Formula  Symmetry  System  Method  Result
Cd2SnSe3  P-3m1  -  r²SCAN  density of states within about 0.2 eV of the Fermi level 0.059 states/eV per atom
MnCrGa$_{2}$  Fm$\bar{3}$m, #225  +0.75% shear strain between [110] and [001]  MACE-MPA-0 (machine-learned potential)  energy relative to the unstrained cell 0.162 meV/atom; shear stress 0.485 GPa
CdFe$_{2}$O$_{4}$  I4$_{1}$/amd, #141  +1.5% shear strain between [110] and [001]  GGA-PBEsol  net magnetic moment 0.00 μB/atom
MgZn2O3  P63mc  -  GGA-PBEsol  energy relative to the P3m1 order with 33% unlike pairs 0.286 meV/atom
Ge$_{2}$N$_{2}$O  Cmc2$_{1}$, #36  -2.4% biaxial strain in the (100) plane  LDA  hole mass (harmonic mean over directions) 1.910 m_e
TlCuMnN$_{2}$  P$\bar{4}$m2, #115  -  LDA  density of states within about 0.2 eV of the Fermi level 0.631 states/eV per atom; spin polarisation near the Fermi level 36.86 %; largest spin moment on one atom 1.517 μB
SbVAs2Cl2  No. 156  -  PBE+D3(BJ)  net magnetic moment 0.12 μB/atom
L12 CuNi$_{3}$  -  at 8 GPa  GGA-PBE  lowest optical phonon at the zone centre (negative if imaginary) 234.9 cm⁻¹